compound, symmetry, method, "electrical resistivity of a square nanowire 8 nm wide at room temperature (r2SCAN, with any SOC correction) [micro-ohm cm]", "electron transport relaxation time τtr at room temperature (Drude model, r2SCAN, incl. any SOC correction) [fs]", ρph(77 K) from Ziman's resistivity formula [micro-ohm cm], "r²SCAN intraband plasma frequency with spin-orbit coupling correction, if any [eV]", "relative increase in electron-phonon resistivity with temperature at room temperature in r²SCAN (spin-orbit correction included, if any) [% per K]", "r2SCAN electrical resistivity anisotropy ratio (max/min, including any SOC correction)"
TiNbC2, R-3m, DFT (r2SCAN), 32.7, 7.4, 1.41, 5.92, 0.465, 1.06